First-principles data

Compound, System, Method, Remark, Result
amorphous indium gallium oxide with an atomic In:Ga ratio of 3:1, "O atom (neighbours In at 2.10 Å (which has 5 O), In at 2.14 Å (5 O), In at 2.18 Å (5 O); 2.86 Å from the defect) at an O vacancy (charge +2; the missing O was bonded to 4 In; nearest metals In at 2.2 Å, In at 2.4 Å, In at 2.7 Å, In at 2.7 Å and In at 3.3 Å), spectrum broadened by 1 eV, photon energies calibrated using the experimental ZnO peak", r²SCAN with half a core hole, such values missed their lab check; a learned potential made the glass; includes a lasting rearrangement of the glass, onset of the O K-edge absorption (where the cross-section reaches 0.25 Mb) 530.55 eV; centroid of the O K-edge absorption (over 528 to 548 eV) 538.05 eV; peak energy of the O K-edge absorption (1st of 2 peaks) 532.4 eV; peak energy of the O K-edge absorption (2nd of 2 peaks) 539.5 eV
reaction Me-amd* → CH3NC(CH3)NCH2* + H* on Ru(10-15) precovered with 23.6 B per nm², "1.35 nm² cell, Me-amd: N,N'-dimethylacetamidinate", rev-vdW-DF2, "this method missed its lab check on clean surfaces' barriers; the surface itself rearranges; the barrier may be far too high, as the path may not begin at the reactant's lowest pose; the search may have missed a lower arrangement of the layer; the barrier may be too low, as DFT didn't follow the whole path", reverse activation barrier from the separately adsorbed products 2.19 eV
H-decorated O vacancy near the interface of amorphous ZrO2 on amorphous Al2O3, 0.1 Å into the a-Al2O3 from interface 1, r2SCAN, one site in one model; the glass itself may hold the carrier; the same calculation in HSE06 missed its lab check, transition level above valence band of amorphous ZrO2 (0/-1) 3.95 eV
CuAu-I GaAlAs2, "vanadium at the Al position, ordered phase of the alloy", HSE06, this method missed its lab check on levels, zero phonon line (hole capture at charge -1) 1.44 eV; relaxation energy (hole capture at charge -1) 0.19 eV; mean phonon energy (hole capture at charge -1) 25 meV; lower bound on the Huang Rhys factor (hole capture at charge -1) 7.8; classical barrier to nonradiative capture (hole capture at charge -1) 2.00 eV; emission peak if radiative (hole capture at charge -1) 1.25 eV